## aluminum-doped 4H-SiC with a doping concentration of 10^18.7 cm⁻³, grown at 1500 °C and anion share 1
r²SCAN results
log10 of the holes per cm³: 17.99
supersaturation: -0.820 eV